Computed values

NbCr3C4 (Pm-3m) was studied in DFT-PBEsol (remark: doubtful: the cell and its end members may not have kept one structure), where its energy of mixing from NbC and CrC in the Fm-3m structure equals 125.6 meV/atom.